zinc-blende GaP, complex of O incorporated on the P sublattice and a vacancy on the Ga sublattice, charge -1, spin 1/2, about C1 symmetry, nucleus: P with 4 Ga at 2.36 to 2.41 Å, 7.44 Å from the atom with the most spin by PBEsol on HSE06 geometries (remark: the isotropic part lacks core polarization; in a test radical the isotropic part was over 25% off the all-electron value) → isotropic ³¹P hyperfine coupling a 27.9 MHz, axial ³¹P hyperfine coupling b (A∥ = a + 2b) 13.9 MHz